WCo2Ni (P4/mmm) by r²SCAN+rVV10 (remark: doubtful: the average over energy may be far from the value at the Fermi level itself, and can even change the other way) → density of states within about 0.2 eV of the Fermi level 0.513 states/eV per atom
C2CuN2Se2 (C2/m), P = 1 GPa by SOGGA11 (remark: doubtful) → density of states within about 0.2 eV of the Fermi level 0.403 states/eV per atom, largest spin moment on one atom 0.000 μB
Mg4Au3Sn (R-3m) by r2SCAN meta-GGA → density of states within about 0.2 eV of the Fermi level 0.280 states/eV per atom
MnCoAl (I4mm) by LDA (VWN) → density of states within about 0.2 eV of the Fermi level 1.130 states/eV per atom, mean Fermi velocity 1.952 10⁵ m/s, spin polarisation near the Fermi level 36.93 %, largest spin moment on one atom 1.712 μB
Ca2NiN2 (C2/m), uniaxially strained by +1% along [010] by vdW-DF3-opt1 → density of states within about 0.2 eV of the Fermi level 0.362 states/eV per atom
Co5Ni3Pd2 (Amm2) by HSE06 hybrid DFT → density of states within about 0.2 eV of the Fermi level 0.316 states/eV per atom, spin polarisation near the Fermi level -31.12 %, largest spin moment on one atom 2.239 μB
cubic K2IrBr6 by r2SCAN meta-GGA → density of states within about 0.2 eV of the Fermi level 0.883 states/eV per atom
CrNi6Sn (P4/mmm), uniaxially strained by +1% along [001] by DFT-LDA → density of states within about 0.2 eV of the Fermi level 0.929 states/eV per atom, spin polarisation near the Fermi level 61.71 %, largest spin moment on one atom 1.452 μB
Ti3Sn (Cmcm), applied [100]–[010] shear of +3.38% by DFT-LDA → density of states within about 0.2 eV of the Fermi level 1.057 states/eV per atom
LaAg4Al3 (R-3m), cell parameters taken from LaPd4Al3 by OFR2 → density of states within about 0.2 eV of the Fermi level 0.391 states/eV per atom
Ba2CaTaO6 (C2/m), -0.5% (001) biaxial strain by r2SCAN meta-GGA → density of states within about 0.2 eV of the Fermi level 0.947 states/eV per atom, energy relative to the unstrained cell 0.520 meV/atom, mean in-plane stress, positive in tension -0.854 GPa
FeB-type ZrGe, -2.25% (001) biaxial strain by rMS-RPBEl → density of states within about 0.2 eV of the Fermi level 0.219 states/eV per atom